Calculated properties

1. Cd3HgS4 (#25): LDA (remark: doubtful: it includes the strain energy of another functional's geometry) formation energy -0.65 eV per atom
2. Zn7PbSe7Te (P3m1): PET-OMAD-S (machine-learned potential) formation energy -0.56 eV per atom